{"formula": "NaSi3Ge3", "sg": "Cmc21", "xc": "HSE06", "calculated energy gap [eV]": 0.00}
{"formula": "lead dioxide", "sg": "I4/m", "case": "(100)-oriented surface, film 11.2 angstroms in thickness", "experiment": "bulk PbO2 (β, P42/mnm): optical gap = 1.7 eV", "xc": "HSE06", "calculated energy gap [eV]": 0.89}